DFT results

[r2SCAN meta-GGA] Sm₂Zn₆Sb₇ [R3̄m] (remark: 4f levels left out): theoretical energy band gap = 0.00 eV
[r2SCAN+U] Zn₂FeWO₆ [P1]: enthalpy of formation = -1.85 eV/atom
[DFT (PBE)] LiIr [P-6m2]: density ρ = 12.22 g cm⁻³, crystal binding energy relative to isolated atoms = 4.72 eV/atom, total DOS at the Fermi energy = 0.58 per eV per atom
[HSEsol] LiCaGeSe₃ [P3̄1m]: theoretical energy band gap = 2.57 eV
[HSE06 hybrid DFT] Sr₂BN₂(N₃) [R3̄m]: theoretical lowest direct bandgap = 3.67 eV
[r2SCAN+U+rVV10] Mn(AsF₆)F₂ [Imm2]: enthalpy of formation = -2.38 eV/atom
[r2SCAN meta-GGA] BaAu2O4 [I41/a]: density ρ = 9.19 g cm⁻³, energy above the convex hull of competing phases = -230 meV/atom, crystal binding energy relative to isolated atoms = 4.11 eV/atom
[DFT (PBE)] CuVO₃ [Im3̄]: net magnetic moment μ = 0.00 Bohr magnetons per atom
[HSEsol] KCuSe [P6₃/mmc]: net magnetic moment μ = 0.00 Bohr magnetons per atom
[r2SCAN meta-GGA] Tl₇V₂O₁₀ [P3]: net magnetic moment μ = 0.00 Bohr magnetons per atom
[r2SCAN meta-GGA] Li₁₀Hg₂S₇ [Fmm2]: density ρ = 3.34 g cm⁻³, energy above the convex hull of competing phases = 17 meV/atom, crystal binding energy relative to isolated atoms = 3.19 eV/atom
[r2SCAN+rVV10] cesium nitrite [Imm2]: average volume per atom = 24.5 Å3/atom
[r2SCAN meta-GGA] Zr₂BeSiSb₂ [P4̄m2]: density ρ = 6.29 g cm⁻³, energy above the convex hull of competing phases = 415 meV/atom, crystal binding energy relative to isolated atoms = 4.45 eV/atom, total DOS at the Fermi energy = 0.52 per eV per atom
[r2SCAN meta-GGA] MnAg7O2 [R-3m]: density ρ = 9.18 g cm⁻³, energy above the convex hull of competing phases = 32 meV/atom, crystal binding energy relative to isolated atoms = 3.47 eV/atom, total DOS at the Fermi energy = 0.32 per eV per atom
[PBEsol+DMFT at 600 K with U = 6.6 eV and a fixed double counting] MgFe₄Al₈ [I4/mmm], u: 6.6, double counting: fixed, kelvin: 600: DMFT magnetic-ion character of the band-edge states (lesser of the two edge values, 0 if there is no gap or a broad band defines it) = 0.0 %
[r2SCAN meta-GGA] ThCo₄B [P6/mmm] (remark: the magnetic order is undecided): net magnetic moment μ = 0.57 Bohr magnetons per atom
[r2SCAN meta-GGA] Y₁₃Ni₂Al₃ [Immm]: average volume per atom = 27.9 Å3/atom
[HSE06 hybrid DFT] Rb₂NaIrF₆ [Fm3̄m]: theoretical energy band gap = 4.58 eV
[r2SCAN+rVV10] GdBiI₅Br [P1]: average volume per atom = 41.9 Å3/atom
[HSE06 hybrid DFT] Na₂LuBiS₄ [R3̄m]: theoretical energy band gap = 2.39 eV
[DFT (PBE)] magnesium dichromate [I4₁]: net magnetic moment μ = 0.00 Bohr magnetons per atom
[r2SCAN+rVV10] Mn₂FeTe₃ [Pmmn]: average volume per atom = 27.8 Å3/atom
[r2SCAN meta-GGA] NaBiCu₂O₄ [Imm2]: density ρ = 6.97 g cm⁻³, energy above the convex hull of competing phases = 77 meV/atom, crystal binding energy relative to isolated atoms = 3.86 eV/atom
[r2SCAN+rVV10] CsCoScSe3 [Cmcm]: net magnetic moment μ = 0.00 Bohr magnetons per atom